{"compound": "silver cobalt fluoride (Ag₆CoF₁₂)", "space_group": "#2", "method": "r2SCAN+U", "Bader volume averaged over Ag sites [Å3]": 17.4, "Bader volume averaged over Co sites [Å3]": 7.3, "Bader volume averaged over F sites [Å3]": 13.3}
{"compound": "intermetallic CoAgZn₂", "space_group": "#123", "method": "r²SCAN", "Bader volume averaged over Co sites [Å3]": 12.6, "Bader volume averaged over Ag sites [Å3]": 17.4, "Bader volume averaged over Zn sites [Å3]": 12.4}
{"compound": "cadmium arsenide (CdAs)", "space_group": "#61", "method": "r²SCAN", "Bader volume averaged over Cd sites [Å3]": 21.6, "Bader volume averaged over As sites [Å3]": 26.3}
{"compound": "plutonium osmium boride (PuOsB₂)", "space_group": "#62", "method": "r²SCAN", "Bader volume averaged over Pu sites [Å3]": 16.9, "Bader volume averaged over Os sites [Å3]": 16.9, "Bader volume averaged over B sites [Å3]": 8.2}
{"compound": "magnesium nickel ruthenium germanide (MgNiRuGe)", "space_group": "#216", "method": "r²SCAN", "Bader volume averaged over Mg sites [Å3]": 4.8, "Bader volume averaged over Ni sites [Å3]": 13.8, "Bader volume averaged over Ru sites [Å3]": 19.2, "Bader volume averaged over Ge sites [Å3]": 14.8}
{"compound": "potassium barium copper bromide (KBaCuBr₄)", "space_group": "#11", "method": "r2SCAN+rVV10", "Bader volume averaged over K sites [Å3]": 22.2, "Bader volume averaged over Ba sites [Å3]": 27.0, "Bader volume averaged over Cu sites [Å3]": 15.2, "Bader volume averaged over Br sites [Å3]": 38.2}
{"compound": "Ba5Sn2", "space_group": "C2/c", "method": "r²SCAN", "Bader volume averaged over Ba sites [Å3]": 38.6, "Bader volume averaged over Sn sites [Å3]": 66.4}
{"compound": "CaAgZn", "space_group": "Imm2", "method": "r²SCAN", "Bader volume averaged over Ca sites [Å3]": 14.9, "Bader volume averaged over Ag sites [Å3]": 28.2, "Bader volume averaged over Zn sites [Å3]": 22.5}